Simulation summary

Within PBE0-D3(BJ)/SMD//B3LYP-D4, the splitting of SiF3-OGe(OH)3 (model cluster for the oxide of SiGe) at its Si–O bond with OH⁻ as the etchant in aqueous medium (explicit solvation by 3 further H2O, 1 mol dm⁻³ etchant, by an associative mechanism) (remark: this method missed its lab check) is found to have a Gibbs energy of the reactant complex relative to the separated reactants (25 °C) of -23.4 kJ/mol, a Gibbs energy of the first transition state relative to the separated reactants (Si-O forms and H transfer, 25 °C) of -4.8 kJ/mol, a Gibbs energy of the first intermediate relative to the separated reactants (adduct, 25 °C) of -79.7 kJ/mol, a Gibbs energy of the second transition state relative to the separated reactants (Si-O forms, 25 °C) of -39.7 kJ/mol, a Gibbs energy of the second intermediate relative to the separated reactants (adduct, 25 °C) of -39.4 kJ/mol and a Gibbs energy of the third transition state relative to the separated reactants (3 H transfers, 25 °C) of -18.6 kJ/mol.

the splitting of Ge(OH)3-OSiH3 (model cluster for the oxide of SiGe) at its Ge–O bond with OH⁻ as the etchant in aqueous medium (explicit solvation by 3 further H2O, 1 mol dm⁻³ etchant, by an associative mechanism) was studied in ωB97M-V/SMD//B3LYP-D4 (remark: this method missed its lab check), where its Gibbs energy of the reactant complex relative to the separated reactants (25 °C) equals -7.3 kJ/mol, its Gibbs energy of the first transition state relative to the separated reactants (Ge-O forms and H transfer, 25 °C) equals 20.4 kJ/mol, its Gibbs energy of the intermediate relative to the separated reactants (adduct, 25 °C) equals -27.5 kJ/mol, its Gibbs energy of the second transition state relative to the separated reactants (Ge-O breaks, 25 °C) equals 1.9 kJ/mol and its Gibbs energy of the product complex relative to the separated reactants (25 °C) equals -15.2 kJ/mol.

Within ωB97M-V/SMD//B3LYP-D4, the aqueous cleavage of the Si-O bond of Si(OSiH3)3-OSiH3 (a cluster model of SiO2) by acid hydrolysis with H3O⁺ (3 further explicit waters, etchant at 1 mol/L, associative path) (remark: this method missed its lab check; probably too high, as the hydronium must stay beside the bond) is found to have a Gibbs energy of the reactant complex relative to the separated reactants (25 °C) of 44.3 kJ/mol, a Gibbs energy of the first intermediate relative to the separated reactants (adduct, 25 °C) of 95.9 kJ/mol, a Gibbs energy of the second transition state relative to the separated reactants (H transfer, 25 °C) of 96.8 kJ/mol, a Gibbs energy of the second intermediate relative to the separated reactants (adduct, 25 °C) of 85.9 kJ/mol, a Gibbs energy of the third transition state relative to the separated reactants (Si-O breaks, 25 °C) of 87.3 kJ/mol and a Gibbs energy of the product complex relative to the separated reactants (25 °C) of 59.1 kJ/mol.

Within PBE0-D3(BJ)/SMD//B3LYP-D4, the aqueous oxidation of the Si-H bond of Si-H on the dimer of a nine-atom cage cut from Si(100) and capped with H (a cluster model of silicon) by HO2⁻ (stepwise oxidation mechanism, 3 additional explicit waters, etchant concentration 1 mol/L) (remark: this method missed its lab check) is found to have a Gibbs energy of the reactant complex relative to the separated reactants (25 °C) of 17.3 kJ/mol, a Gibbs energy of the first transition state relative to the separated reactants (Si-O forms, 25 °C) of 34.1 kJ/mol, a Gibbs energy of the intermediate relative to the separated reactants (adduct, 25 °C) of 19.7 kJ/mol, a Gibbs energy of the second transition state relative to the separated reactants (H-O forms, Si-H breaks, O-O breaks and H transfer, 25 °C) of 68.9 kJ/mol and a Gibbs energy of the product complex relative to the separated reactants (25 °C) of -407.9 kJ/mol.